Simulation summary

monoclinic Cd3SSe2 [Cm, No. 8], As at the S position (site 1 of 2), 1 out of 6 by DFT (LDA) (remark: doubtful: it includes the strain energy of another functional's geometry) → energy of substitution 2.33 eV
ferroelectric LiTaO3, W at the Ta position, 1 out of 8 by DFT-r2SCAN (remark: doubtful: it includes the strain energy of another functional's geometry) → energy of substitution 3.91 eV
orthorhombic HfGeO4 [Cmmm, No. 65], Ga at the Ge position, ε_biaxial = -0.8%, strain plane (010) in the ordered-cell basis, doping level 1/4 by MACE-MPA-0 (machine-learned potential) → energy of substitution 0.61 eV
cubic SrF2 [Fm-3m], Ba substituting for Sr, 1 in 8 by PBE+D3 (remark: doubtful: it includes the strain energy of another functional's geometry) → energy of substitution 0.34 eV
Bi3SbTe6, Pb at the Bi position (site 1 of 3) in a sheet, 1 out of 6 by DFT-PBE → energy of substitution 0.36 eV
glaserite-type K1.5Na0.5SeO4 [P-3m1, No. 164], Nb at the Se position, 1 out of 6 by DFT-PBEsol → energy of substitution -3.41 eV
tetragonal SnSi5 [I-4m2, No. 119], Sb at the Sn position, 1 out of 5 by MACE-MPA-0 (machine-learned potential) → energy of substitution 0.20 eV
CuFeTi2O6 [R3], Ta substituting for Ti (site 2 of 2), 1 in 8 by DFT-PBEsol → energy of substitution 0.39 eV
TaN [P63/mmc], O substituting for N, 1 in 18 by LAK (remark: doubtful: it includes the strain energy of another functional's geometry) → energy of substitution -0.72 eV
tetragonal ordered In0.125Ga0.25Al0.625N [P-42m, No. 111], Cd at the Al position (site 2 of 2), 1 out of 10 by PBE+D3 (remark: doubtful: it includes the strain energy of another functional's geometry) → energy of substitution 5.73 eV
Pb3S2Se [I4/mmm], Bi substituting for Se, 1 in 5 by MACE-MPA-0 (machine-learned potential) → energy of substitution 2.02 eV
hexagonal TiMoS2Te2 [P-6m2, No. 187], N at the S position, 1 out of 8 by rev-vdW-DF2 → energy of substitution 1.71 eV